SevenNet-l3i5 (machine-learned potential) run on Rb2AlF6 [P-3m1] finished: volume per atom = 16.7 A^3/atom
r²SCAN run on zinc blende beryllium sulphide [F-43m], (110)-plane biaxial strain: +1% finished: volume per atom = 14.7 A^3/atom
r2SCAN-L run on Au3Sr2Ge [R-3m] finished: volume per atom = 23.2 A^3/atom
r2SCAN+SOC run on GaPtLaN [P4/nmm] finished: volume per atom = 17.6 A^3/atom
rVV10 run on VHf2S3Se3 [R3] finished: volume per atom = 22.7 A^3/atom
HISS run on GaCs2F5 [P4/mmm] finished: volume per atom = 21.7 A^3/atom
vdW-DF-cx run on V3Ta2C2N3 [P-6m2] finished: volume per atom = 9.7 A^3/atom
LAK run on InNiPdAl [F-43m] finished: volume per atom = 15.6 A^3/atom
GGA-PBEsol run on AlPt2Sc [P63/mmc] finished: volume per atom = 16.7 A^3/atom
HISS run on CuAl7 [Cmmm] finished: volume per atom = 15.6 A^3/atom
GGA-PBEsol run on PtCo3N [Pm-3m], (001)-plane biaxial strain: +1% finished: volume per atom = 10.7 A^3/atom
r²SCAN run on Na2KCsTe2 [P-3m1] finished: volume per atom = 37.7 A^3/atom